Relaxed structures from a DFT study of the etch step ClF3(g) → ClF2 (on 2 Mg and 1 O) + F (on 2 Mg) (ClF3 breaking its Cl-F bond) on bare MgO(100)

They can include metastable forms, forms that only their symmetry keeps from distorting, and reference structures, such as a clean host or a free molecule. Many lattices were held, and may come from another functional. Learned potentials proposed many of the starting structures, and made any amorphous part.

A slab (1 Cl, 3 F, 48 Mg and 48 O atoms), relaxed in r2SCAN+rVV10 with the first 32 atoms held:
100
Lattice="11.8655 0 0 0 11.8655 0 0 0 20" pbc="T T F"
O 1.464 1.476 6
O 4.431 1.476 6
O 7.397 1.476 6
O 10.364 1.476 6
Mg 2.948 2.96 6.04
Mg 5.915 2.96 6.04
Mg 8.881 2.96 6.04
Mg 11.847 2.96 6.04
O 1.464 4.442 6
O 4.431 4.442 6
O 7.397 4.442 6
O 10.364 4.442 6
Mg 2.948 5.926 6.04
Mg 5.915 5.926 6.04
Mg 8.881 5.926 6.04
Mg 11.847 5.926 6.04
O 1.464 7.408 6
O 4.431 7.408 6
O 7.397 7.408 6
O 10.364 7.408 6
Mg 2.948 8.892 6.04
Mg 5.915 8.892 6.04
Mg 8.881 8.892 6.04
Mg 11.847 8.892 6.04
O 1.464 10.375 6
O 4.431 10.375 6
O 7.397 10.375 6
O 10.364 10.375 6
Mg 2.948 11.859 6.04
Mg 5.915 11.859 6.04
Mg 8.881 11.859 6.04
Mg 11.847 11.859 6.04
Mg 1.457 1.462 8.1
Mg 4.422 1.466 8.136
Mg 7.409 1.464 8.137
Mg 10.37 1.468 8.101
O 2.948 2.961 8.109
O 5.918 2.96 8.113
O 8.876 2.975 8.104
O 11.85 2.971 8.107
Mg 1.469 4.435 8.134
Mg 4.434 4.442 8.117
Mg 7.389 4.443 8.115
Mg 10.372 4.438 8.135
O 2.953 5.927 8.108
O 5.914 5.928 8.109
O 8.877 5.926 8.108
O 11.851 5.925 8.109
Mg 1.478 7.408 8.115
Mg 4.43 7.415 8.121
Mg 7.386 7.409 8.114
Mg 10.365 7.404 8.117
O 2.947 8.893 8.118
O 5.915 8.893 8.115
O 8.873 8.877 8.099
O 11.853 8.874 8.098
Mg 4.421 10.386 8.135
Mg 7.405 10.388 8.136
Mg 10.362 10.387 8.092
O 2.945 11.858 8.122
O 5.918 11.858 8.121
O 8.885 11.859 8.123
O 11.839 11.859 8.115
Mg 1.462 10.398 8.153
O 1.446 1.478 10.131
O 10.37 1.637 10.099
O 10.363 10.217 10.092
O 4.438 1.492 10.216
O 7.406 1.481 10.243
Mg 2.965 2.971 10.196
Mg 5.914 2.958 10.196
Mg 8.861 2.992 10.195
O 4.439 4.449 10.22
O 1.487 4.46 10.211
O 7.393 4.451 10.221
O 10.356 4.481 10.224
Mg 2.955 5.928 10.194
Mg 5.909 5.927 10.192
Mg 8.874 5.928 10.192
Mg 11.863 5.925 10.195
O 1.47 7.403 10.22
O 4.432 7.409 10.228
O 7.395 7.403 10.222
O 10.365 7.386 10.215
Mg 0.004 8.862 10.185
Mg 2.947 8.899 10.204
Mg 5.911 8.898 10.2
Mg 8.86 8.864 10.185
O 1.439 10.363 10.24
O 4.439 10.367 10.23
O 7.403 10.369 10.243
Mg 5.911 11.861 10.207
Mg 11.859 3.017 10.396
Mg 2.957 11.841 10.389
Mg 11.767 11.837 10.378
Mg 8.907 11.853 10.37
F 10.295 0.014 11.822
F 2.805 0.194 12.468
F 0.201 2.844 12.461
Cl 1.511 1.528 12.677

A slab (1 Cl, 3 F, 48 Mg and 48 O atoms), relaxed in r2SCAN+rVV10 with the first 32 atoms held:
100
Lattice="11.8655 0 0 0 11.8655 0 0 0 20" pbc="T T F"
O 1.464 1.476 6
O 4.431 1.476 6
O 7.397 1.476 6
O 10.364 1.476 6
Mg 2.948 2.96 6.04
Mg 5.915 2.96 6.04
Mg 8.881 2.96 6.04
Mg 11.847 2.96 6.04
O 1.464 4.442 6
O 4.431 4.442 6
O 7.397 4.442 6
O 10.364 4.442 6
Mg 2.948 5.926 6.04
Mg 5.915 5.926 6.04
Mg 8.881 5.926 6.04
Mg 11.847 5.926 6.04
O 1.464 7.408 6
O 4.431 7.408 6
O 7.397 7.408 6
O 10.364 7.408 6
Mg 2.948 8.892 6.04
Mg 5.915 8.892 6.04
Mg 8.881 8.892 6.04
Mg 11.847 8.892 6.04
O 1.464 10.375 6
O 4.431 10.375 6
O 7.397 10.375 6
O 10.364 10.375 6
Mg 2.948 11.859 6.04
Mg 5.915 11.859 6.04
Mg 8.881 11.859 6.04
Mg 11.847 11.859 6.04
Mg 1.439 1.458 7.992
O 0.009 0.019 8.142
Mg 4.435 1.466 8.143
Mg 7.43 1.452 8.135
Mg 10.361 1.452 8.14
O 5.906 2.957 8.122
O 8.874 2.973 8.102
Mg 1.459 4.441 8.128
Mg 7.403 4.441 8.11
Mg 10.353 4.448 8.109
Mg 4.455 4.461 8.101
O 2.953 5.918 8.114
O 5.914 5.929 8.107
O 8.876 5.925 8.102
O 11.854 5.916 8.112
Mg 1.463 7.415 8.103
Mg 4.437 7.417 8.118
Mg 7.398 7.415 8.101
Mg 10.357 7.412 8.107
O 2.947 8.903 8.127
O 5.913 8.894 8.117
O 8.861 8.87 8.088
O 11.863 8.877 8.095
Mg 4.441 10.368 8.127
Mg 7.428 10.391 8.14
Mg 10.345 10.382 8.105
O 5.905 11.86 8.132
O 8.88 11.858 8.099
O 2.917 0.025 8.192
O 0.028 2.949 8.151
O 2.923 2.929 8.152
Mg 1.435 10.396 8.17
O 10.39 1.564 10.124
O 10.33 10.236 10.082
O 4.396 1.5 10.245
Mg 5.951 2.962 10.195
Mg 8.871 2.953 10.178
Mg 3.074 3.082 10.175
O 1.491 4.412 10.231
O 7.398 4.446 10.221
O 4.465 4.477 10.226
O 10.336 4.495 10.216
Mg 5.931 5.939 10.185
Mg 8.876 5.934 10.181
Mg 11.836 5.95 10.183
Mg 2.954 5.952 10.184
O 1.465 7.398 10.222
O 4.43 7.407 10.231
O 7.395 7.402 10.22
O 10.362 7.383 10.212
Mg 2.94 8.871 10.2
Mg 5.932 8.889 10.198
Mg 8.875 8.875 10.17
Mg 11.822 8.864 10.166
O 4.463 10.343 10.24
Mg 5.964 11.851 10.205
O 7.398 1.478 10.264
Mg 11.709 3.082 10.276
O 1.438 10.395 10.276
O 7.401 10.369 10.263
Mg 3.055 11.728 10.329
Mg 11.563 11.708 10.491
Mg 8.947 11.842 10.504
O 1.453 1.489 10.782
F 10.33 11.799 12.068
F 2.754 0.238 12.401
Cl 1.464 1.526 12.384
F 0.201 2.804 12.38

A slab (1 Cl, 3 F, 48 Mg and 48 O atoms), relaxed in r2SCAN+rVV10 with the first 32 atoms held:
100
Lattice="11.8655 0 0 0 11.8655 0 0 0 20" pbc="T T F"
O 1.464 1.476 6
O 4.431 1.476 6
O 7.397 1.476 6
O 10.364 1.476 6
Mg 2.948 2.96 6.04
Mg 5.915 2.96 6.04
Mg 8.881 2.96 6.04
Mg 11.847 2.96 6.04
O 1.464 4.442 6
O 4.431 4.442 6
O 7.397 4.442 6
O 10.364 4.442 6
Mg 2.948 5.926 6.04
Mg 5.915 5.926 6.04
Mg 8.881 5.926 6.04
Mg 11.847 5.926 6.04
O 1.464 7.408 6
O 4.431 7.408 6
O 7.397 7.408 6
O 10.364 7.408 6
Mg 2.948 8.892 6.04
Mg 5.915 8.892 6.04
Mg 8.881 8.892 6.04
Mg 11.847 8.892 6.04
O 1.464 10.375 6
O 4.431 10.375 6
O 7.397 10.375 6
O 10.364 10.375 6
Mg 2.948 11.859 6.04
Mg 5.915 11.859 6.04
Mg 8.881 11.859 6.04
Mg 11.847 11.859 6.04
Mg 1.463 1.495 8.138
Mg 4.419 1.485 8.128
Mg 7.397 1.475 8.118
Mg 10.372 1.48 8.127
O 2.952 2.959 8.116
O 5.919 2.96 8.11
O 8.877 2.958 8.11
O 11.843 2.959 8.116
Mg 1.467 4.428 8.136
Mg 4.423 4.44 8.13
Mg 7.4 4.444 8.119
Mg 10.377 4.435 8.124
O 2.953 5.935 8.106
O 5.919 5.93 8.108
O 8.878 5.928 8.109
O 11.844 5.933 8.107
Mg 1.466 7.407 8.118
Mg 4.433 7.409 8.117
Mg 7.398 7.41 8.115
Mg 10.364 7.404 8.117
O 2.949 8.894 8.11
O 5.914 8.893 8.111
O 8.879 8.891 8.11
O 11.845 8.893 8.11
Mg 1.463 10.378 8.116
Mg 4.43 10.379 8.115
Mg 7.395 10.372 8.115
Mg 10.361 10.374 8.116
O 2.949 11.853 8.107
O 5.917 11.855 8.108
O 8.876 11.853 8.107
O 11.844 11.851 8.108
O 1.461 1.445 10.185
O 4.451 1.462 10.202
O 7.395 1.474 10.222
O 10.337 1.45 10.192
Mg 5.91 2.966 10.197
Mg 8.889 2.957 10.202
O 7.4 4.443 10.223
O 1.473 4.485 10.173
O 4.456 4.464 10.204
O 10.342 4.458 10.197
Mg 2.96 5.931 10.196
Mg 5.918 5.933 10.191
Mg 8.882 5.931 10.192
Mg 11.848 5.92 10.201
O 1.467 7.419 10.222
O 4.434 7.418 10.223
O 7.399 7.41 10.226
O 10.365 7.411 10.224
Mg 2.95 8.896 10.19
Mg 5.915 8.894 10.19
Mg 8.879 8.889 10.19
Mg 11.843 8.889 10.191
O 1.461 10.371 10.22
O 4.429 10.373 10.225
O 7.395 10.373 10.224
O 10.359 10.366 10.222
Mg 8.874 11.845 10.19
Mg 2.948 11.863 10.194
Mg 5.909 11.853 10.189
Mg 11.831 11.852 10.199
Mg 2.951 2.978 10.383
Mg 11.85 2.962 10.379
F 11.749 3.091 12.319
F 2.892 2.974 12.358
Cl 1.55 2.028 13.371
F 0.378 1.17 14.262

A slab (1 Cl, 3 F, 48 Mg and 48 O atoms, net moment 2 μB), relaxed in r2SCAN+rVV10 with the first 32 atoms held:
100
Lattice="11.8655 0 0 0 11.8655 0 0 0 20" pbc="T T F"
O 1.464 1.476 6
O 4.431 1.476 6
O 7.397 1.476 6
O 10.364 1.476 6
Mg 2.948 2.96 6.04
Mg 5.915 2.96 6.04
Mg 8.881 2.96 6.04
Mg 11.847 2.96 6.04
O 1.464 4.442 6
O 4.431 4.442 6
O 7.397 4.442 6
O 10.364 4.442 6
Mg 2.948 5.926 6.04
Mg 5.915 5.926 6.04
Mg 8.881 5.926 6.04
Mg 11.847 5.926 6.04
O 1.464 7.408 6
O 4.431 7.408 6
O 7.397 7.408 6
O 10.364 7.408 6
Mg 2.948 8.892 6.04
Mg 5.915 8.892 6.04
Mg 8.881 8.892 6.04
Mg 11.847 8.892 6.04
O 1.464 10.375 6
O 4.431 10.375 6
O 7.397 10.375 6
O 10.364 10.375 6
Mg 2.948 11.859 6.04
Mg 5.915 11.859 6.04
Mg 8.881 11.859 6.04
Mg 11.847 11.859 6.04
O 2.933 0.006 8.145
O 11.849 0.01 8.143
Mg 1.458 1.468 8.061
Mg 4.429 1.467 8.135
Mg 7.409 1.466 8.135
Mg 10.363 1.457 8.062
O 11.852 2.947 8.146
O 2.936 2.951 8.125
O 5.919 2.96 8.115
O 8.889 2.961 8.119
Mg 1.466 4.446 8.13
Mg 7.393 4.45 8.11
Mg 10.368 4.445 8.131
Mg 4.44 4.452 8.111
O 2.953 5.926 8.109
O 5.915 5.928 8.109
O 8.878 5.922 8.109
O 11.85 5.921 8.111
Mg 1.47 7.414 8.107
Mg 4.432 7.415 8.116
Mg 7.393 7.412 8.109
Mg 10.363 7.406 8.105
O 2.949 8.897 8.118
O 5.914 8.894 8.114
O 8.869 8.88 8.095
O 11.855 8.882 8.095
Mg 1.463 10.385 8.146
Mg 4.428 10.379 8.13
Mg 7.403 10.378 8.126
Mg 10.356 10.362 8.109
O 5.918 11.86 8.122
O 8.89 11.864 8.133
O 10.398 1.669 10.105
O 10.352 10.283 10.125
O 1.44 1.476 10.223
O 4.436 1.496 10.221
O 7.419 1.482 10.245
Mg 3.012 3.012 10.191
Mg 5.921 2.961 10.193
Mg 8.831 3.02 10.2
O 1.497 4.463 10.217
O 4.447 4.456 10.221
O 7.389 4.457 10.224
O 10.351 4.486 10.231
Mg 2.956 5.942 10.189
Mg 5.915 5.935 10.189
Mg 8.881 5.946 10.188
Mg 11.851 5.96 10.188
O 1.467 7.409 10.217
O 4.432 7.409 10.228
O 7.397 7.407 10.222
O 10.365 7.4 10.213
Mg 2.943 8.888 10.2
Mg 5.916 8.891 10.196
Mg 8.882 8.874 10.17
Mg 11.842 8.872 10.168
O 1.443 10.366 10.24
O 4.446 10.36 10.229
O 7.395 10.365 10.242
Mg 5.92 11.86 10.202
Mg 3 11.8 10.349
Mg 8.87 11.797 10.331
Mg 11.755 11.752 10.329
Mg 11.852 3.105 10.372
F 10.265 0.375 11.76
F 2.788 0.203 12.412
F 0.197 2.83 12.407
Cl 1.5 1.522 12.557

A slab (1 Cl, 3 F, 48 Mg and 48 O atoms), relaxed in r2SCAN+rVV10 with the first 32 atoms held:
100
Lattice="11.8655 0 0 0 11.8655 0 0 0 20" pbc="T T F"
O 1.464 1.476 6
O 4.431 1.476 6
O 7.397 1.476 6
O 10.364 1.476 6
Mg 2.948 2.96 6.04
Mg 5.915 2.96 6.04
Mg 8.881 2.96 6.04
Mg 11.847 2.96 6.04
O 1.464 4.442 6
O 4.431 4.442 6
O 7.397 4.442 6
O 10.364 4.442 6
Mg 2.948 5.926 6.04
Mg 5.915 5.926 6.04
Mg 8.881 5.926 6.04
Mg 11.847 5.926 6.04
O 1.464 7.408 6
O 4.431 7.408 6
O 7.397 7.408 6
O 10.364 7.408 6
Mg 2.948 8.892 6.04
Mg 5.915 8.892 6.04
Mg 8.881 8.892 6.04
Mg 11.847 8.892 6.04
O 1.464 10.375 6
O 4.431 10.375 6
O 7.397 10.375 6
O 10.364 10.375 6
Mg 2.948 11.859 6.04
Mg 5.915 11.859 6.04
Mg 8.881 11.859 6.04
Mg 11.847 11.859 6.04
Mg 4.415 1.458 7.998
O 2.976 0.019 8.147
Mg 7.396 1.47 8.135
Mg 10.37 1.472 8.109
O 5.887 2.933 8.144
O 8.875 2.965 8.109
O 11.849 2.964 8.11
Mg 1.457 4.445 8.12
Mg 4.424 4.442 8.135
Mg 10.37 4.447 8.112
Mg 7.418 4.462 8.099
O 2.949 5.916 8.113
O 5.92 5.92 8.109
O 8.884 5.929 8.107
O 11.845 5.925 8.108
Mg 1.461 7.415 8.115
Mg 4.428 7.415 8.109
Mg 7.401 7.416 8.112
Mg 10.366 7.41 8.106
O 2.95 8.887 8.108
O 5.92 8.894 8.11
O 8.882 8.89 8.108
O 11.836 8.881 8.098
Mg 1.468 10.377 8.122
Mg 7.401 10.367 8.121
Mg 10.369 10.372 8.115
O 8.871 11.859 8.113
O 11.843 11.86 8.108
O 5.89 0.027 8.175
Mg 1.482 1.46 8.159
O 2.982 2.934 8.175
Mg 4.417 10.391 8.16
O 1.449 1.495 10.207
O 7.382 1.504 10.213
O 10.353 1.475 10.218
Mg 8.907 2.962 10.182
Mg 11.828 2.951 10.189
Mg 6.033 3.078 10.176
O 4.46 4.426 10.214
O 10.363 4.442 10.223
O 1.435 4.481 10.224
O 7.43 4.475 10.218
Mg 2.946 5.948 10.189
Mg 8.893 5.937 10.186
Mg 11.842 5.934 10.189
Mg 5.917 5.952 10.183
O 1.465 7.4 10.219
O 4.431 7.397 10.219
O 7.398 7.407 10.223
O 10.362 7.406 10.223
Mg 2.94 8.883 10.2
Mg 5.909 8.872 10.19
Mg 8.891 8.886 10.189
Mg 11.84 8.883 10.183
O 1.403 10.313 10.163
O 7.437 10.345 10.225
O 4.452 10.359 10.208
O 10.356 10.374 10.219
Mg 11.839 11.85 10.2
Mg 8.904 11.855 10.189
Mg 2.815 3.061 10.326
Mg 6.018 11.726 10.326
Mg 2.787 11.696 10.525
O 4.459 1.504 10.754
Cl 4.617 1.662 12.35
F 5.877 0.361 12.353
F 3.308 2.917 12.35
F 2.81 11.713 12.361
